{"formula": "theta-Al2O3", "sg": "C2/m", "case": "F on O's site next to a vacancy of O, charge 0, spin 1/2, on the O site with 3 Al at a mean 1.83 Å and the O site with 3 Al at a mean 1.79 Å, about C1 symmetry, nucleus: Al with 5 O at 1.88 to 2.04 Å, 2.84 Å from the atom with the most spin", "xc": "DD-PBE0 on HSE06 geometries", "remark": "the isotropic part lacks core polarization", "isotropic ²⁷Al HFCC [MHz]": 575, "²⁷Al dipolar hyperfine coupling b (A∥ = a_iso + 2b) [MHz]": 21.6}
{"formula": "wurtzite AlN", "sg": "P6₃mc, no. 186", "case": "Ca–Mg complex (Ca_Al–Mg_Al), charge -1, spin 1/2, about Cs symmetry, nucleus: Al with 4 N at 1.89 Å, 4.15 Å from the atom with the most spin, mean of 2 alike", "xc": "DD-PBE0 on HSE06 geometries", "remark": "the isotropic part lacks core polarization", "isotropic ²⁷Al HFCC [MHz]": 0.52, "²⁷Al dipolar hyperfine coupling b (A∥ = a_iso + 2b) [MHz]": 0.25}